Simulation summary

| crystal | space group | system | functional | rigid separation energy (at a rigid opening of 0.25 Å) [J/m²] | rigid separation energy (at a rigid opening of 0.45 Å) [J/m²] | rigid separation energy (at a rigid opening of 0.65 Å) [J/m²] | rigid separation energy (at a rigid opening of 0.9 Å) [J/m²] | rigid separation energy (at a rigid opening of 1.4 Å) [J/m²] | rigid separation energy (at a rigid opening of 2.2 Å) [J/m²] |
|---|---|---|---|---|---|---|---|---|---|
| Si | Fd-3m | cleavage through a sheet of interstitial H in the (111) plane, 3.9 H per nm² or 1 per 2 primitive cells of the plane, neutral cell, cut between atomic planes 2.36 Å apart | DFT-r2SCAN | 0.170 | 0.405 | 0.658 | 0.946 | 1.390 | 1.701 |